- Si (elemental silicon), Sn_Si-Au_Si pair, in the q = -1 charge state: r²SCAN (remark: such values missed their lab check; one k-point can split like atoms by about 0.3 eV; the frozen core may make Si's shifts 10 to 20% too large) initial-state Si 2p core-level binding energy shift relative to the pristine crystal, averaged over 2 atoms at 4.1 Å from the defect center (higher value of 2 inequivalent site types at that distance) -0.25 eV, initial-state EB(defective) − EB(pristine) for Si 2p, averaged over 2 atoms 4.6 Å from the defect center -0.21 eV, initial-state Si 2p core-level shift ΔEB with respect to the perfect crystal for the atom at 4.7 Å from the defect centre -0.38 eV, initial-state Si 2p core-level shift ΔEB with respect to the perfect crystal for the atom at 5.1 Å from the defect centre -0.11 eV